Computed values

At the rev-vdW-DF2//r2SCAN+rVV10 level, the reaction O-H* + Ru(chd)(CO)3 → O-Ru(CO)3(chd·H)* (Ru(chd)(CO)3 = tricarbonyl(1,3-cyclohexadiene)ruthenium) on β-Si3N4(0001) with surface group densities of 6.0 nm⁻² (OH) and 6.0 nm⁻² (NH) (in-plane cell area 1.50 nm²) (remark: not checked against measurements; the slab has a lower form) shows an adsorbed-product state energy with respect to the isolated reactants of 0.10 eV. At the RPBE//r2SCAN+rVV10 level, the reaction GeH4(g) → GeH3* + H* (dissociative adsorption) at neighbouring atoms of two dimers in one row (bare Ge and bare Ge) on 2×1 reconstruction of the clean Si(001) surface (in-plane supercell area 2.36 nm²) (remark: not checked against measurements; a state with two lone dangling bonds may have a lower, spin-polarized form) shows a reaction energy ΔE, separated reactants → product of -0.78 eV.